DFT results

With PBEsol, we obtain for ordered In0.5Ga0.5Sb in C222, no. 21 (+3% [010]/[100] shear strain) an avg. NN distance rNN of 2.874 Å, a d_min(Ga–first shell) of 2.837 Å and a first-shell Ga bond distance (max.) of 3.168 Å.